Calculated properties

Q: What does DFT (r2SCAN) give for ScRh on AlAs(001)?
A: The interface energy is 0.63 J/m².

Q: What does r2SCAN+rVV10 give for the zirconium monosulfide (001)/neodymium oxybromide (001) interface (remark: this method failed a lab check: work of separation)?
A: The work of separation is 0.27 J/m².

Task: estimate the r2SCAN+rVV10 with HSE06 band edges result for lead fluorobromide (001) on a hexagonal boron nitride (0001) substrate.
Answer: valence offset (film less substrate) -0.82 eV

Task: estimate the r2SCAN+rVV10 result for the zirconium digermanide (010)/silver zinc tin sulfide (001) interface.
Answer: shortest distance across 2.53 Å and interface dipole -0.43 eV